Compound  Case  Theory  Remark  Hf 4f7/2 binding energy shift relative to Hf bonded to 4 Cl in gas-phase HfCl4 [eV]  Initial-state term of ΔEB(Hf 4f7/2) relative to Hf attached to 4 Cl in HfCl4 gas [eV]  Final-state contribution to the Hf 4f7/2 core-level shift relative to Hf bonded to 4 Cl in gas-phase HfCl4 [eV]
(0001) surface of β-Si3N4 with NH2 and NH coverages of 6.0 and 6.0 nm⁻²  Hf atom (in H4HfN2; bonded to 2 N, and to 4 N of the surface) of the adsorbed product of the step N-H* + N-Hf(NH2)3* → (N)2Hf(NH2)2* + NH3 (earlier: HfCl4 binds at N-H and loses Cl as HCl, then NH3 replaces the grafted group's Cl with NH2, releasing HCl (three times)), surface concentration Γ = 0.67 nm⁻²  r2SCAN ΔSCF on r2SCAN+rVV10 geometries  not checked against measurements; the product may have lower forms; less sure for a transition metal in a compound  -4.86  -3.71  -1.15